Computed values

HSE predicts that tetragonal BrCl5PdTl2 in I4mm, No. 107 (remark: doubtful: the cell and its end members may not have kept one structure) has an energy of mixing from PdTl2Cl6 and PdTl2Br6 in the Fm-3m structure of 1.456 meV/atom.